| crystal | space group | case | functional | remark | result |
|---|---|---|---|---|---|
| ferroelectric orthorhombic HfO2 | - | In(Hf), spin magnetic moments of 2 and 1 μB in charge states +1 and 0, respectively | r2SCAN meta-GGA | the same atoms are lower as another defect; one charge would lose its carrier to a band; from an extrapolated curve; such values missed their lab check | Franck–Condon relaxation energy in charge state +1 after a vertical transition from charge state 0 0.57 eV; Huang-Rhys parameter for charge state +1, from the relaxed geometry of charge state 0 17 |
| 3C-SiC | - | Rh(Si), spin magnetic moments of 1 and 2 μB in charge states 0 and -1, respectively | HISS | such values missed their lab check | Franck–Condon relaxation energy in charge state 0 after a vertical transition from charge state -1 0.33 eV; Huang-Rhys parameter for charge state 0, from the relaxed geometry of charge state -1 5.3; ħω_eff, charge state q = 0, along the 0/-1 configuration coordinate 53 meV; Franck–Condon relaxation energy in charge state -1 after a vertical transition from charge state 0 0.34 eV; Huang-Rhys parameter for charge state -1, from the relaxed geometry of charge state 0 5.3; ħω_eff, charge state q = -1, along the 0/-1 configuration coordinate 57 meV |
| diamond cubic Si | Fd-3m | N on Si's site next to interstitial C, net spin 0 μB at charge +1 and 1 μB at charge 0 | HSE06 hybrid DFT | such values missed their lab check | Franck–Condon relaxation energy in charge state +1 after a vertical transition from charge state 0 0.25 eV; Huang-Rhys parameter for charge state +1, from the relaxed geometry of charge state 0 9.6; ħω_eff, charge state q = +1, along the +1/0 configuration coordinate 26 meV; Franck–Condon relaxation energy in charge state 0 after a vertical transition from charge state +1 0.16 eV; Huang-Rhys parameter for charge state 0, from the relaxed geometry of charge state +1 5.6; ħω_eff, charge state q = 0, along the +1/0 configuration coordinate 29 meV |